{"formula": "cobalt aluminide", "sg": "Pm-3m, No. 221", "case": "chlorine trapped by the aluminum vacancy, Cl with 8 Co and 1 Al neighbors, including Al vacancy formation, chemical potentials from gaseous Cl2 for Cl and the pure element for Al", "xc": "RPBE on rescaled r2SCAN geometries", "remark": "not checked against measurements; run without spin, though r2SCAN would give the crystal moments", "solution energy E_sol excluding zero-point energy [eV]": 5.04, "dissolution energy with r2SCAN zero-point correction [eV]": 5.06}
{"formula": "ditantalum nitride", "sg": "P-31m, No. 162", "case": "hydrogen trapped by the nitrogen vacancy, lowest-energy V_N site, H neighbors: 6 Ta, incl. E_f(V_N), μ_H from H2(g), μ_N from pure N", "xc": "r2SCAN", "remark": "not checked against measurements", "solution energy E_sol excluding zero-point energy [eV]": 2.95, "ZPE-corrected solution energy [eV]": 2.96}
{"formula": "NiSi", "sg": "Pnma", "case": "W on Si's site, rich limits set by the pure elements or spontaneous vacancies, ignoring other compounds", "xc": "optB86b-vdW on r2SCAN geometries", "remark": "not checked against measurements", "W impurity formation energy in the Ni-rich limit, referenced to bulk W [eV]": 2.15, "W impurity formation energy in the Si-rich limit, referenced to bulk W [eV]": 3.13}
{"formula": "organosilicate glass (SiCOH) with one methyl group to three Si (modelled as Si30C10O55H30)", "case": "one Xe atom, at one cell's lowest site, centred 2.72 Å from the nearest atom of the undisturbed glass, closest contact Xe to H 3.14 Å", "xc": "r2SCAN+rVV10", "remark": "not checked against measurements; the glass is a bond-switching model", "E_sol (vs. free gas, < 0 if bound) [eV]": -0.28, "E_sol(with ZPE) − E_sol(without ZPE) [eV]": 0.01}
{"formula": "sp²-bonded amorphous BN with a single In interstitial", "case": "charge +1, Fermi level at the gap centre, ⟨lowest-energy site⟩ averaged over the simulation cells", "xc": "DD-PBE0 on r2SCAN geometries", "remark": "not checked against measurements; the glass is a bond-switching model; the glass settled further in some cells", "solution energy relative to an isolated In atom [eV]": -2.17}
{"formula": "amorphous Ga2O3 with one added Mo atom", "case": "charge +4, Fermi level at the gap centre, ⟨lowest-energy site⟩ averaged over the simulation cells", "xc": "r2SCAN+rVV10 on r2SCAN geometries", "remark": "not checked against measurements; a learned potential made the glass", "insertion energy relative to bulk Mo [eV]": -2.32, "solution energy relative to an isolated Mo atom [eV]": -8.31}
{"formula": "Ta2AlC", "sg": "P63/mmc, No. 194", "case": "copper-for-carbon substitution", "xc": "r2SCAN", "remark": "not checked against measurements", "dissolution energy of Cu with bulk Cu and diamond as reference states [eV]": 5.13}
{"formula": "amorphous La2Hf2O7 with one added Cu atom", "case": "charge -1, Fermi level at the gap centre, ⟨lowest-energy site⟩ averaged over the simulation cells", "xc": "HSE06 on r2SCAN geometries", "remark": "not checked against measurements; a learned potential made the glass", "solution energy relative to an isolated Cu atom [eV]": 0.02}
{"formula": "tantalum disilicide", "sg": "P6222, No. 180", "case": "platinum-for-silicon substitution", "xc": "optB86b-vdW on r2SCAN geometries", "remark": "not checked against measurements", "heat of solution of platinum (references: bulk Pt and bulk Si) [eV]": 0.39}
{"formula": "vanadium", "sg": "Im-3m, No. 229", "case": "one oxygen atom captured by a single vacancy, oxygen uptake from H2O with H2 evolution, at a site bordered by 5 V, counting the cost of creating the vacancy", "xc": "r2SCAN", "remark": "not checked against measurements; run without spin, though r2SCAN would give the crystal moments", "solution energy E_sol excluding zero-point energy [eV]": -0.08, "ZPE-corrected solution energy [eV]": -0.29}
{"formula": "interstitial Ge atom in OSG (SiCOH) with two methyl groups per three Si atoms", "case": "charge +2, Fermi level at the gap centre, ⟨lowest-energy site⟩ averaged over the simulation cells", "xc": "r2SCAN", "remark": "not checked against measurements; the glass is a bond-switching model", "insertion energy relative to bulk Ge [eV]": 4.80, "solution energy relative to an isolated Ge atom [eV]": 0.92}
{"formula": "vitreous SiO2", "case": "one Cl2 molecule, lowest-energy site in one cell, centered 3 Å from the nearest atom of the pristine glass, shortest contact Cl–O 2.80 Å", "xc": "r2SCAN on r2SCAN+rVV10 geometries", "remark": "not checked against measurements; a learned potential made the glass", "E_sol (vs. free gas, < 0 if bound) [eV]": -0.01}
{"formula": "amorphous Ta36Si14N50 with one added Sb atom", "case": "initially placed in the largest voids and relaxed, averaged over sites", "xc": "PBEsol on r2SCAN geometries", "remark": "not checked against measurements; a learned potential made the glass; the glass settled further at some sites", "insertion energy relative to bulk Sb [eV]": 1.58}
{"formula": "niobium diboride", "sg": "P6/mmm, No. 191", "case": "ruthenium-for-boron substitution", "xc": "RPBE on r2SCAN geometries", "remark": "not checked against measurements", "heat of solution of ruthenium (references: bulk Ru and bulk B) [eV]": 2.65}
{"formula": "vitreous ZrO2", "case": "one N2 molecule, lowest-energy site in one cell, centered 2.21 Å from the nearest atom of the pristine glass, shortest contact N–O 2.24 Å", "xc": "PBE0-D3(BJ) on r2SCAN+rVV10 geometries", "remark": "not checked against measurements; a learned potential made the glass; for the intact gas, which may also react with the glass", "E_sol (vs. free gas, < 0 if bound) [eV]": 1.15}
{"formula": "amorphous La2O3 with one added Ru atom", "case": "charge +2, Fermi level at the gap centre, ⟨lowest-energy site⟩ averaged over the simulation cells", "xc": "HSE06 on r2SCAN geometries", "remark": "not checked against measurements; a learned potential made the glass; the glass settled further in some cells; this method may prefer other sites", "solution energy relative to an isolated Ru atom [eV]": -4.85}